Simulation summary

Ta5W4B2 (Cmmm), (131) surface by r²SCAN => vacuum work function 4.42 eV
PtSiS (P2_13), temperature: 300 by Boltzmann equation in r²SCAN+rVV10 => average lattice thermal conductivity at 300 K (r2SCAN+rVV10) 45.0 W/(m K), smallest principal value of the lattice thermal conductivity tensor at 300 K from the Boltzmann transport equation with r²SCAN 45.03 W/(m K), highest-to-lowest directional ratio of lattice thermal conductivity κl at 300 K obtained by solving the BTE with r2SCAN force constants 1.00, average phonon broadening relative to mode frequency at 300 K from the BTE with the r2SCAN functional 0.20 %, wave-like tunneling fraction of the lattice thermal conductivity at 300 K from the Boltzmann transport equation with r2SCAN 0.00 %
BaRu4O8 (I4/m) by r²SCAN => K0 141 GPa
Li3Ga3Ge (P-4m2) by r²SCAN => computed band-gap energy 0.00 eV
MnAg3(010) slab (Imma) by r²SCAN => surface energy per unit area 1.15 J/m2
BiInGe2Te6 (R3), temperature: 300 by Boltzmann equation in PET-MAD, on a structure that the potential relaxed and DFT didn't => average phonon thermal conductivity at 300 K from Boltzmann transport with an ML potential 1.85 W/(m K), κL along the highest-κL direction (BTE, MLIP, 300 K) 2.43 W/(m K), lattice thermal conductivity along the least conductive direction at 300 K (BTE, machine-learned potential) 0.69 W/(m K), κL anisotropy (max/min) at 300 K from the phonon BTE with an ML potential 3.54, MLIP-BTE average κ_lat at 300 K with no isotope scattering 1.86 W/(m K), MLIP-predicted mean relative line width of the phonon modes at 300 K from the Peierls-Boltzmann equation 2.10 %
NbV3O10 (P2_1) by Meep, on r²SCAN+U with the gap of HSE06 => extinction ratio of the wire-grid polariser at a wavelength of 248 nm 36.2 dB, wire-grid polarizer transmittance at 248 nm 44 %
W2SiS6 (P-3m1) by optB86b-vdW => magnetization M 0.00 μB per atom